With r2SCAN meta-GGA, we obtain for cubic Sc6BBi2 (space group Fm-3m) a magnitude of the spin contribution to the scandium magnetic moment in the presence of SOC of 0.32 μB, a magnitude of the spin contribution to the boron magnetic moment in the presence of SOC of 0.15 μB and a total spin magnetic moment with spin-orbit coupling of 4.17 μB per formula unit.
Calculations on orthorhombic BaReO4Cl (space group Pmn21) with r2SCAN meta-GGA yield a Ba 5p orbital occupancy per atom of 6.0, a DOS-weighted average of E − E_VBM over occupied Ba 5p states of -10.20 eV, a Re 5d orbital occupancy per atom of 3.9, a DOS-weighted average of E − E_VBM over occupied Re 5d states of -4.82 eV, an O 2p orbital occupancy per atom of 4.8 and a DOS-weighted average of E − E_VBM over occupied O 2p states of -2.65 eV.
With r2SCAN shifted to the HSE06 gap, we obtain for RaMgF4 (space group Cmc21) a n_∞ of 1.51, a high-frequency dielectric constant ε_∞ of 2.29, an optical constant n at 589 nm of 1.52, an optical birefringence (λ → ∞) of 0.012, a Δn at 589 nm of 0.012 and an Abbe number (ν_d) of 100.
Calculations on monoclinic Sr2BiCuO6 (space group C2/m) with r2SCAN meta-GGA yield a compression modulus of 103 GPa.
With r2SCAN+U, we obtain for monoclinic SrCo2(PO4)2·2H2O (space group C2/m) a calculated direct band gap of 3.43 eV.
Calculations on monoclinic NaBiMgS3 (space group P21/m) with r2SCAN meta-GGA yield an electron effective mass for density of states calculations of 0.50 m₀, a conduction-band effective DOS at 300 K of 8.8e+18 cm^-3, a CB1–CB2 separation of 0.17 eV, an effective mass of a hole (m*_h) of 1.0 m₀, a density of states effective mass of holes of 2.3 m₀ and a VB effective density of states at 300 K of 8.8e+19 cm^-3.
With r2SCAN meta-GGA, we obtain for RhPt5Zn6 (space group P2/m) an interband contribution to ε_2 at 0.5 eV of 25, an interband contribution to ε_2 at 0.75 eV of 17, an interband contribution to ε_2 at 1 eV of 15, an interband contribution to ε_2 at 1.25 eV of 16, an interband contribution to ε_2 at 1.5 eV of 17 and an interband contribution to ε_2 at 2 eV of 15.
With r2SCAN+rVV10 shifted to the HSE06 gap, we obtain for orthorhombic FrGdHgS3 (space group Cmcm) a n_∞ of 2.30, a high-frequency dielectric constant ε_∞ of 5.31, an optical constant n at 589 nm of 2.43, an optical birefringence (λ → ∞) of 0.179, a Δn at 589 nm of 0.222 and an Abbe number (ν_d) of 12.
With r2SCAN+rVV10, we obtain for rhombohedral RbKCl2 (space group R-3m) a K quadrupolar coupling constant C_Q (absolute value) of 0.591 MHz, a frequency of the uppermost K NQR line of 0.296 MHz, an electric field gradient V_zz at Cl of -0.019 ×10²¹ V/m², an EFG asymmetry parameter η at the Cl site of 0.00, a Cl quadrupolar coupling constant C_Q (absolute value) of 0.038 MHz and a frequency of the uppermost Cl NQR line of 0.019 MHz.
Calculations on V4ZnC3 (space group P63/mmc) with r2SCAN meta-GGA yield a ratio of absorption cross-section to particle volume for a small sphere suspended in water at wavelengths of 400 to 700 nm of 13 μm²/μm³ and a ratio of absorption cross-section to particle volume for a small sphere suspended in water at wavelengths of 700 to 1350 nm of 2.9 μm²/μm³.
With r2SCAN meta-GGA, we obtain for Ti2AgAl (space group P4/mmm) a maximum spin moment within an atomic sphere of 0.75 μB.
Calculations on cubic La3FeBi (space group Pm-3m) with r2SCAN+rVV10 yield a heat of formation of -0.4 eV atom⁻¹.